{"compound": "Zn2Cd2SSeTe2", "space_group": "No. 6", "method": "GGA-PBEsol", "ΔH_mix relative to Cd4SSeTe2 (R3m) and Zn4SSeTe2 (R3m) [meV atom⁻¹]": 11.50}